Simulation summary

| compound | space group | case | method | remark | result |
|---|---|---|---|---|---|
| Ga₅Al₃Sb₈ | Cmm2 | As substitutional on Sb (next to 3 Al and 1 Ga), substitution level 1/16 | vdW-DF-C09 | doubtful: it includes the strain energy of another functional's geometry | substitution energy -0.5 eV |
| InAlAsSb | P3m1 | neutral antisite In on the As sublattice (next to 1 Al and 3 In), 32-atom supercell, referenced to the pure elements | PET-MAD-S 1.6 (machine-learned potential) | - | defect formation enthalpy ΔHf 2.6 eV |
| Cr3Si-type Mo₃Pt | - | Nb substitutional on Mo, substitution level 1/24 | rev-vdW-DF2 | - | mean density of states in a window of roughly ±0.4 eV centred on EF 1.011 states/eV per atom |
| PdTaF6 | C2/m | sheet, 1 layer | HSE06+D3(BJ) | - | workfunction 6.0 eV |